Computed values

When B11 TiAg (under uniaxial strain of +0.8% in the [110] direction) is calculated with MACE-MPA-0 (machine-learned potential), the strain energy E_s is 0.178 meV per atom and the σ_uniaxial (tensile > 0) is 0.421 GPa.
We ran GGA-PBEsol on HgZnSTe in I212121, #24 (under uniaxial strain of -0.75% in the [001] direction) and found that its strain energy E_s is 0.153 meV per atom and its σ_uniaxial (tensile > 0) is -0.247 GPa.
We ran GGA-PBEsol on ordered In0.8Ga0.2Sb in Imm2, #44 (+2.4% biaxial strain parallel to (001), zero out-of-plane strain) and found that its strain energy E_s is 10.99 meV per atom and its average in-plane stress (tensile positive) is 2.092 GPa.
When SrO2 in Cmcm (+2% biaxial strain in the (001) plane, other dimensions held) is calculated with r²SCAN+D3(BJ), the strain energy E_s is 6.183 meV per atom and the average in-plane stress (tensile positive) is 2.713 GPa.
We ran MACE-MPA-0 (machine-learned potential) on GeGa2O4 in Ama2, #40 (ε_biax = -2% in the (010) plane) and found that its strain energy E_s is 4.516 meV per atom and its average in-plane stress (tensile positive) is -2.364 GPa.
We ran r²SCAN on Cu2CdHfSe2Te2 in Fmm2 (+1% biaxial strain in the (001) plane, other dimensions held) and found that its strain energy E_s is 1.956 meV per atom and its average in-plane stress (tensile positive) is 1.131 GPa.
When In2Ga2S3Se in Cm, #8 (ε_biax = +2% in the (100) plane) is calculated with r²SCAN+D3(BJ), the strain energy E_s is 6.472 meV per atom and the average in-plane stress (tensile positive) is 2.031 GPa.
We ran DFT-LDA on the indium nitride InN in F-43m, #216 (under uniaxial strain of -1.2% in the [111] direction) and found that its strain energy E_s is 1.487 meV per atom and its σ_uniaxial (tensile > 0) is -2.491 GPa.
When tungstenite (WS2) in P63/mmc, #194 (ε_biax = +0.75% in the (0001) plane) is calculated with MACE-MPA-0+D3(BJ) (machine-learned potential), the strain energy E_s is 1.942 meV per atom and the average in-plane stress (tensile positive) is 2.271 GPa.
When wurtzite GaP (ε_biax = -1.5% in the (11-20) plane) is calculated with PET-MAD-S 1.6 (machine-learned potential), the strain energy E_s is 5.006 meV per atom and the average in-plane stress (tensile positive) is -2.700 GPa.
When B1 PbS (under uniaxial strain of +1% in the [110] direction) is calculated with DFT-LDA, the strain energy E_s is 0.408 meV per atom and the σ_uniaxial (tensile > 0) is 0.481 GPa.
We ran r²SCAN+D3(BJ) on chalcopyrite-type CuPN2 (ε_biax = -1.6% in the (110) plane) and found that its strain energy E_s is 6.806 meV per atom and its average in-plane stress (tensile positive) is -7.309 GPa.